First-principles data

formula  space group  system  functional  mean density of states in a window of roughly ±0.2 eV centred on EF [states/eV per atom]
AlW2 (001)  Fmmm  19.6-Å-thick slab  DFT-PBEsol  0.717
MgAg  R-3m  -  DFT (LDA)  0.316